First-principles data

hydroxylated α-cristobalite SiO₂(101) (single silanols, 4.9 OH/nm²), band of the bend of OH bonded to Si (mixed with the Si-O stretch of OH bonded to Si; the 3rd highest in wavenumber of 3 such; 2 modes per cell) at the reacting site after the step O-H* + Si(nPr)(OMe)3 → O-Si(OMe)3* + C3H8, 1.6 nm² surface cell
functional: DFT-PBEsol
remark: such values missed their lab check in r2SCAN+rVV10; the product may have lower forms
harmonic vibrational frequency (intensity-weighted average): 908 cm-1

a-InGaZnO₄ surface at a coverage of 6.9 OH/nm², loss peak (mostly the C-C stretch of CH3 bonded to C) in the infrared difference spectrum (after less before, reacting groups only, field normal to the surface, 20 cm-1 line width) of the step O-H* + O-SiH2(NHtBu)* → (O)2SiH2* + tBuNH2 (earlier: SiH2(NHtBu)2 binds at O-H and loses NHtBu as tBuNH2), 1.2 nm² surface cell
functional: r2SCAN+rVV10
remark: such values missed their lab check in r2SCAN+rVV10; one small patch, and a learned potential made the glass; the product may have lower forms
ω_harm: 1240 cm-1

HfO₂ (Pca2₁), H–Ta defect pair (Hᵢ–Ta_Hf), charge -2, C1 symmetry, local vibrational mode: the 3rd highest of 3
functional: HSE06 at r2SCAN's lattice
harmonic vibrational wavenumber: 880 cm-1